First-principles data

Mo2IrB2 in No. 71
functional: linear response in r2SCAN
electron-phonon coupling λ: 0.56